Task: estimate the PBEsol result for monoclinic Nb8Ta3W (C2/m, No. 12).
Answer: average bond length from W to its 8 closest atoms 2.803 Å and average bond length from Ta to its 8 closest atoms 2.828 Å

Task: estimate the r²SCAN result for orthorhombic Hf3Ti3Mo2WCu3 (Imm2, No. 44).
Answer: average bond length from W to its 8 closest atoms 2.764 Å

Task: estimate the r²SCAN result for NbW2Mo9 (Immm).
Answer: average bond length from W to its 8 closest atoms 2.738 Å

Q: What does r²SCAN give for orthorhombic Ta5WLi4 (Cmmm, No. 65)?
A: The average bond length from W to its 8 closest atoms is 2.750 Å.

Task: estimate the r²SCAN result for orthorhombic Ti3Ta6Mo2W (Immm, No. 71).
Answer: average bond length from W to its 8 closest atoms 2.765 Å